DFT results

With HSE06+D3(BJ), we obtain for ZrTaNbMoS8 (Pm) ((2,2) superlattice) a calculated band gap of 0.00 eV. With DFT (r2SCAN), we obtain for BaSrCuO3 (Pmmn) (2 + 2 superlattice) a calculated band gap of 0.00 eV. With PBEsol+DMFT, we obtain for V6RhGa (Pm-3) a calculated band gap of 0.00 eV. With PBEsol+DMFT, we obtain for NbIr3 (Pm-3m) a calculated band gap of 0.00 eV. Calculations on Ti3SnN (Cmcm) with hybrid DFT (HSE06) yield a calculated band gap of 0.00 eV. With HSEsol, we obtain for Hf3Nb3Sn2 (R32) (1 + 1 superlattice) a calculated band gap of 0.00 eV. Calculations on Lu6Al2CO (P4/mmm) ((2,2) superlattice) with DFT (r2SCAN) yield a calculated band gap of 0.00 eV. With hybrid DFT (HSE06), we obtain for Nb2Ir3Ru3 (P-6m2) (1 + 1 superlattice) a calculated band gap of 0.00 eV.